Simulation summary

| Compound | Space group | Functional | E_f [eV per atom] |
|---|---|---|---|
| HfIr2La | No. 123 | LDA | -0.76 |